DFT results

1. Ca4Ag3Bi (R-3m), neutral Ca monovacancy (next to 7 Ag, 1 Bi and 6 Ca), supercell of 32 atoms: DFT-PBEsol density of states within about 0.4 eV of the Fermi level 0.478 states/eV per atom
2. AlBiS2 (P-1): OFR2 density of states within about 0.4 eV of the Fermi level 0.116 states/eV per atom
3. YMnSi (Pnma), neutral Y-on-Mn antisite defect, supercell of 24 atoms: HSE12 density of states within about 0.4 eV of the Fermi level 0.371 states/eV per atom, spin polarisation near the Fermi level -0.35 %, net spin moment of the cell 6.593 μB, largest spin moment on one atom 4.287 μB
4. Zr4ZnN3 (P6_3/mmc), neutral interstitial Zn, supercell of 48 atoms: r2SCAN+SOC density of states within about 0.4 eV of the Fermi level 0.304 states/eV per atom
5. Ta2Re5 (C2/m): DFT-PBEsol density of states within about 0.4 eV of the Fermi level 0.706 states/eV per atom
6. V2Ru3Ir3 (Pm): r2SCAN+SOC density of states within about 0.4 eV of the Fermi level 0.932 states/eV per atom
7. Ba2ScTiO6 (Fm-3m), neutral H interstitial, supercell of 30 atoms: DFT-PBEsol density of states within about 0.4 eV of the Fermi level 0.540 states/eV per atom, spin polarisation near the Fermi level -17.95 %, net spin moment of the cell 1.324 μB, largest spin moment on one atom 0.112 μB
8. Ti5Rh3 (Im-3m), neutral Rh-on-Ti antisite defect (next to 8 Ti), supercell of 32 atoms: HSEsol density of states within about 0.4 eV of the Fermi level 0.705 states/eV per atom
9. Co3Al3Si (R-3m), neutral interstitial Si, supercell of 28 atoms: DFT-HSE06 density of states within about 0.4 eV of the Fermi level 0.222 states/eV per atom, spin polarisation near the Fermi level 13.60 %, largest spin moment on one atom 0.963 μB
10. Nb7Mo (P4/mmm): DFT-HSE06 density of states within about 0.4 eV of the Fermi level 1.073 states/eV per atom
11. Ti2NbSn (P4/mmm), substitutional Ta on the Ti site, sublattice concentration 1/16: OFR2 density of states within about 0.4 eV of the Fermi level 0.842 states/eV per atom
12. NbGeC2 (P3m1): MS2 density of states within about 0.4 eV of the Fermi level 0.305 states/eV per atom
13. Ruddlesden–Popper Sr3V2O7: HSEsol density of states within about 0.4 eV of the Fermi level 0.234 states/eV per atom
14. B19 TiPd (Pmma), substitutional Pt on the Pd site, sublattice concentration 1/16: DFT-HSE06 (remark: doubtful: the cells may differ in a second way, such as a distortion that only some of them made, so their differences needn't come from the stated change) density of states within about 0.4 eV of the Fermi level 0.664 states/eV per atom
15. ordered ZrIn0.5Al0.5 (I4/mmm): HSEsol density of states within about 0.4 eV of the Fermi level 0.503 states/eV per atom
16. SrSc2FeO6 (R-3): DFT-r2SCAN density of states within about 0.4 eV of the Fermi level 0.276 states/eV per atom, spin polarisation near the Fermi level 99.74 %, largest spin moment on one atom 3.425 μB